First-principles data

[r2SCAN+rVV10] amorphous HfO2 with 6.7 OH per nm², carrying the product of Ru(dmbd)(CO)3 → Ru(dmbd)(CO)2* + CO, H2 adsorbed, 1.19 nm² cell (remark: one patch of a glass that a learned potential made; the precursor's own reaction is doubtful): shortest distance from the molecule's H to the surface's Hf = 2.85 Å
[transition-state theory on optB88-vdW//r2SCAN+rVV10] clean Ru(0001), bis(ethylcyclopentadienyl)ruthenium adsorbed on a full inhibitor layer of phenol (bound by phenol → C6H5O* + ½ H2; 2.5 per nm²), 1.57 nm² cell, gas at 10 Pa (remark: not checked against measurements; with estimated vibrations): log10 of the equilibrium fractional coverage by the intact molecule, ignoring reactions (250 °C) = -4.5
[transition-state theory on optB88-vdW//r2SCAN+rVV10] clean TiN(100) surface, reaction Mo(CO)6 → Mo(CO)5* + CO* at a full inhibitor layer of CF3COOH (bound by CF3COOH → C2O2F3* + ½ H2; 5.6 per nm²), less one molecule per cell,, 1.78 nm² cell, gas at 10 Pa (remark: not checked against measurements; from a constrained structure, not a true saddle; with estimated vibrations): Arrhenius activation energy of the reaction from the adsorbed state (250 °C) = 1.03 eV, log10 of the rate constant of the reaction from the adsorbed state in s⁻¹ (250 °C) = 0.7, log10 of the forward rate per site in s⁻¹, ignoring the reverse reaction (250 °C) = -4.5
[transition-state theory on optB88-vdW//r2SCAN+rVV10] bare Cu(111), reaction C8H20NSi* + H2O → SiMe2(nBu)(NMe2) + OH* at a full inhibitor layer of butyl(dimethylamino)dimethylsilane (bound by SiMe2(nBu)(NMe2) → SiC8H20N* + ½ H2; 1.3 per nm²), 1.48 nm² cell, gas at 10 Pa (remark: r2SCAN+rVV10 missed its lab check on layers' densities and losses): log10 of the net rate per site in s⁻¹, ignoring competing reactions (150 °C) = -7.8, log10 of the net rate per site in s⁻¹, ignoring competing reactions (250 °C) = -6.1, log10 of the net rate per site in s⁻¹, ignoring competing reactions (350 °C) = -4.9, log10 of the net rate per site in s⁻¹, ignoring competing reactions (450 °C) = -4.0
[transition-state theory on ωB97M-V//r2SCAN+rVV10] amorphous SiO2 with 4.1 OH/nm², reaction C4H7O2* + H2O → nPrCOOH + OH* at a full inhibitor layer of butanoic acid (bound by nPrCOOH + OH* → C4H7O2* + H2O; 3.4 per nm²), 1.45 nm² cell, gas at 10 Pa (remark: r2SCAN+rVV10 missed its lab check on layers' densities and losses; a higher saddle may lie on the way; one patch of a glass that a learned potential made; the slab has a lower form): Arrhenius activation energy of the reaction from the adsorbed state (250 °C) = 0.94 eV, log10 of the rate constant of the reaction from the adsorbed state in s⁻¹ (250 °C) = 3.0, log10 of the reverse rate constant in s⁻¹ (250 °C) = 2.2, log10 of the reaction probability per collision (250 °C) = -9.2
[optB88-vdW//r2SCAN+rVV10] bare W(110), reaction Si(OH)(OtBu)3 → Si(OH)(OtBu)2* + OtBu* (Si(OH)(OtBu)3 = tris(tert-butoxy)(hydroxy)silane) at a full inhibitor layer of butanethiol (bound by BuSH → C4H9S* + ½ H2; 6.1 per nm²), 1.48 nm² cell (remark: not checked against measurements; a surface atom is drawn up, over an unknown barrier; from a constrained structure, not a true saddle): transition-state energy (relative to the separated reactants) = 12.17 eV, activation barrier (from the adsorbed state) = 13.05 eV, shift of the transition-state energy by the inhibitor (inhibited less uninhibited surface, each at its best site) = 13.72 eV
[transition-state theory on r2SCAN+rVV10] amorphous Si3N4 with 4.3 NH2 and 4.3 NH per nm², bis(1-dimethylamino-2-propoxo)nickel adsorbed, 2.33 nm² cell, gas at 10 Pa (remark: not checked against measurements; a lower, reacted state exists; one patch of a glass that a learned potential made; the slab has a lower form): log10 of the equilibrium fractional coverage by the intact molecule, ignoring reactions (250 °C) = -4.1
[r2SCAN+rVV10] native oxide of molybdenum, modeled as amorphous MoO3 with 4.1 OH per nm², bis(ethylcyclopentadienyl)ruthenium adsorbed on a full inhibitor layer of ethanol (bound by EtOH + OH* → C2H5O* + H2O; 3.4 per nm²), less one molecule per cell,, 1.46 nm² cell (remark: not checked against measurements; one patch of a glass that a learned potential made; the adsorbed precursor is ionized, so this holds only at about one per cell): molecular adsorption energy (negative if bound) = -1.24 eV
[rev-vdW-DF2//r2SCAN+rVV10] bare cubic TaN(100), distorted, reaction Ru(dmbd)(CO)3 → C9H9O3Ru* + H* (by C-H scission, with the H going to the surface's N; Ru(dmbd)(CO)3 = tricarbonyl(2,3-dimethylbutadiene)ruthenium), 1.54 nm² cell (remark: not checked against measurements; a structure isn't fully relaxed; its electronic state is in doubt; the ideal slab's distortion is peculiar to this cell): reaction energy (from the separated reactants to the adsorbed products) = -1.95 eV
[transition-state theory on HSE06-D3(BJ)//r2SCAN+rVV10] amorphous WO3 with 4.1 OH per nm² (a model of tungsten's native oxide), reaction O-H* + Mo(NMe2)4 → O-Mo(NMe2)3* + HNMe2 (Mo(NMe2)4 = tetrakis(dimethylamido)molybdenum), 1.46 nm² cell, gas at 10 Pa (remark: r2SCAN+rVV10 missed its lab check on sticking probabilities; a lower path may exist; its electronic state is in doubt; one patch of a glass that a learned potential made): log10 of the net rate per site in s⁻¹, ignoring competing reactions (150 °C) = 4.2, log10 of the net rate per site in s⁻¹, ignoring competing reactions (250 °C) = 4.1, log10 of the net rate per site in s⁻¹, ignoring competing reactions (350 °C) = 4.1, log10 of the net rate per site in s⁻¹, ignoring competing reactions (450 °C) = 4.1
[rev-vdW-DF2//r2SCAN+rVV10] clean Pt(111), reaction Hf(OiPr)4 → C12H27HfO4* + H* (by C-H scission; Hf(OiPr)4 = tetraisopropoxohafnium), 1.67 nm² cell (remark: not checked against measurements; its electronic state is in doubt): reaction energy (from the separated reactants to the adsorbed products, with the surface annealed) = -2.42 eV
[r2SCAN+rVV10] amorphous Al2O3 with 7.2 OH per nm², reaction C7H18NO3Si* + H* → C7H19NO3Si at a full inhibitor layer of (3-aminopropyl)triethoxysilane (bound by APTES + H* → SiC7H18NO2* + C2H6O; 0.9 per nm²), 1.11 nm² cell (remark: one patch of a glass that a learned potential made; the slab has a lower form): H-O distance at the transition state (a bond that the reaction forms) = 1.12 Å, O-H distance at the transition state (a bond that the reaction breaks) = 1.30 Å, N-Al distance at the transition state (a bond that the reaction breaks) = 2.06 Å, O-Al distance at the transition state (a bond that the reaction breaks) = 2.15 Å, lower bound on the transition state's imaginary frequency = 266 cm-1, zero-point correction to the activation barrier = -0.10 eV